Ta₂Co (I4/mcm); HSE06; density of states within about 0.4 eV of the Fermi energy 0.651 states/eV per atom
ordered RbAgSe₀.₅Te₀.₅ (P-6m2); HSE06; calculated widest band gap in the vicinity of the Fermi level 0.737 eV; calculated ε(lowest unoccupied) − ε(highest occupied) 0.737 eV
Rb₂ZrBr₃Cl₃ (Fmm2); LDA (remark: doubtful: it includes the strain energy of another functional's geometry); E_f -2.02 eV/atom
HfPt₂S₃Se₃ (P3m1), antimony incorporated on the selenium sublattice (Sb_Se) (site 2 of 3), 1 in 12; HSEsol (remark: doubtful); total magnetic moment per cell 0.000 μB; highest spin moment of any atom 0.000 μB
D019 MoCo₃, gallium incorporated on the cobalt sublattice (Ga_Co), 1 in 18; r2SCAN-L; density of states within about 0.4 eV of the Fermi energy 0.875 states/eV per atom; spin polarization near the Fermi level 6.20 %; total magnetic moment per cell 5.12 μB; highest spin moment of any atom 0.664 μB
NbRu2Al (Fm-3m), Bi substituting for Al, 1 in 8; HSE06; density of states within about 0.4 eV of the Fermi energy 0.473 states/eV per atom
Ba2LaNbO6 (C2/m), Rb substituting for Ba, 1 in 6; r2SCAN; total magnetic moment per cell 1 μB; highest spin moment of any atom 0.150 μB
Mg₃YCu₃ (P6₃/m); r2SCAN; E_f -0.12 eV/atom
BaBi₅(100) (Immm), 10.1 Å film; PBEsol (remark: doubtful); density of states within about 0.2 eV of the Fermi energy 0.640 states/eV per atom
Na₂AgTl₃S₆ (C2/m); PET-MAD-S 1.6 (machine-learned potential); maximum zone-centre phonon frequency ω_max of the modelled cell 265.9 cm-1
CdAlSbS (R3m); PBEsol (remark: without LO-TO splitting); maximum zone-center phonon frequency (no LO-TO splitting) 403 cm-1
Sr₆Pt₂Pd(10-10) (P-31m), 12.7 Å film; PBEsol; work function 2.76 eV
GaAl4As4Sb (I-4m2); HSE06; calculated bandgap energy 1.64 eV
Fe₂Pd₆Ag, film with its surfaces parallel to the (001) planes, about 8 Å thick (on the ordered crystal's own axes), with Mn for the outermost Fe; PBEsol+DMFT; max. long-lived d moment (PM state) 4.298 μB; max. d-shell μ_inst 4.353 μB
NaNbS₆ (Cc), neutral interstitial helium (Heᵢ), 32-atom cell, from the pure elements; HSE06; ΔEf 0.24 eV
HfZr₅RuS (P1); HSE06 (remark: doubtful: it includes the strain energy of another functional's geometry); E_f -0.55 eV/atom